r²SCAN+SOC run on Ti₃CuGa₃ [C2/m], neutral Ga vacancy (VGa) (next to 4 Ga and 7 Ti), 42-atom cell, chemical potentials of the pure elements (remark: doubtful: it includes the strain energy of another functional's geometry) finished: defect formation energy = 2.5 eV
BLYP run on Ag2SnGeBr6 [R3], neutral H interstitial, 40-atom cell, from the pure elements finished: defect formation energy = 1.3 eV
AM05 run on SrAl₂P₂ [P6₃/mmc], neutral P vacancy (VP), 40-atom cell, chemical potentials of the pure elements (remark: doubtful: it includes the strain energy of another functional's geometry) finished: defect formation energy = 3.4 eV
DFT (PBEsol) run on Fr₃LuF₆ [I4/m], neutral Fr vacancy (VFr) (8-fold site), 30-atom cell, chemical potentials of the pure elements finished: defect formation energy = 5.5 eV
hybrid DFT (HSE06) run on CdZnTe₂ [P3m1], neutral Zn self-interstitial (Znᵢ), 36-atom cell, chemical potentials of the pure elements finished: defect formation energy = 1.8 eV
PET-OMat-S (machine-learned potential) run on HfPt₆Ga [P4/mmm], neutral Pt vacancy (VPt) (next to 4 Ga and 8 Pt), 32-atom cell, chemical potentials of the pure elements finished: defect formation energy = 1.3 eV
DFT (PBEsol) run on TlSbSe₂ [P1], neutral Se vacancy (VSe) (site 3 of 4), 32-atom cell, chemical potentials of the pure elements finished: defect formation energy = 1.5 eV
r²SCAN+SOC run on La2Cu3Ga6 [P31m], neutral Cu-on-Ga antisite (3-fold site), 33-atom cell, from the pure elements (remark: doubtful: it includes the strain energy of another functional's geometry) finished: defect formation energy = 1.0 eV
vdW-DF-C09 run on NbMo₄SSe₉, neutral Se vacancy (VSe) (site 2 of 5) in a sheet, 30-atom cell, chemical potentials of the pure elements (remark: doubtful: it includes the strain energy of another functional's geometry) finished: defect formation energy = 3.0 eV
hybrid DFT (HSE06) run on monoclinic BaCO3 [P21/m], neutral Cu interstitial, 40-atom cell, from the pure elements finished: defect formation energy = 4.1 eV
r²SCAN+rVV10 run on tetragonal perovskite SrNbO₃ [I4/mcm], neutral H at an interstitial site (Hᵢ), 30-atom cell, chemical potentials of the pure elements finished: defect formation energy = 1.0 eV
SCAN+rVV10 run on Sc₂In₃AlN₆ [Pmm2], neutral Sc-on-In antisite (ScIn) (site 3 of 3), 48-atom cell, chemical potentials of the pure elements (remark: doubtful: it includes the strain energy of another functional's geometry) finished: defect formation energy = -4.9 eV
hybrid DFT (HSE06) run on Zn4SeTe3 [P3m1], neutral Te-on-Se antisite, 32-atom cell, from the pure elements (remark: doubtful: it includes the strain energy of another functional's geometry) finished: defect formation energy = 0.4 eV
vdW-DF2 run on TiSn2PtSe8 [P1], neutral Sn-on-Se antisite (site 3 of 8), 24-atom cell, from the pure elements (remark: doubtful: it includes the strain energy of another functional's geometry) finished: defect formation energy = 0.6 eV
DFT (PBEsol) run on Ca₃Cu₂Mn₂As₄ [P-3m1], neutral Cu vacancy (VCu), 33-atom cell, chemical potentials of the pure elements finished: defect formation energy = 0.3 eV
SevenNet-l3i5 (machine-learned potential) run on sodalite-type Cd₄Al₆O₁₂S, neutral O vacancy (VO), 46-atom cell, chemical potentials of the pure elements finished: defect formation energy = 5.8 eV
MACE-MPA-0 (machine-learned potential) run on Ca₄MgSe₅ [R-3m], neutral Mg-on-Ca antisite (MgCa) (site 2 of 2), 30-atom cell, chemical potentials of the pure elements finished: defect formation energy = 1.8 eV
DFT (PBEsol) run on La₆BiSb₃Te₂ [P-1], neutral La vacancy (VLa) (next to 3 Sb and 3 Te), 36-atom cell, chemical potentials of the pure elements finished: defect formation energy = 3.3 eV
HSE06+D3(BJ) run on NbMoSSe₃ [Pmm2], neutral Mo-on-Nb antisite (MoNb) (next to 6 Se), 24-atom cell, chemical potentials of the pure elements (remark: doubtful: it includes the strain energy of another functional's geometry) finished: defect formation energy = 0.8 eV
hybrid DFT (HSE06) run on InAl5As5Sb [Cm], neutral As vacancy (site 1 of 5), 36-atom cell, from the pure elements (remark: doubtful: it includes the strain energy of another functional's geometry) finished: defect formation energy = 4.4 eV
PET-OMat-S (machine-learned potential) run on CsLiMgS₂ [I-4m2], neutral Li vacancy (VLi), 25-atom cell, chemical potentials of the pure elements finished: defect formation energy = 3.0 eV
DFT (PBEsol) run on Ti₄Nb₃N₇ [C2/m], neutral Ti vacancy (VTi) (site 2 of 2), 42-atom cell, chemical potentials of the pure elements finished: defect formation energy = 3.0 eV
DFT-LDA run on Pt₃Cu₂Al₃ [P4mm], neutral Cu vacancy (VCu) (next to 4 Al and 8 Pt), 32-atom cell, chemical potentials of the pure elements (remark: doubtful: it includes the strain energy of another functional's geometry) finished: defect formation energy = 0.8 eV
TM run on BaZrP2 [R-3m], neutral Ba vacancy, 28-atom cell, from the pure elements (remark: doubtful: it includes the strain energy of another functional's geometry) finished: defect formation energy = 4.1 eV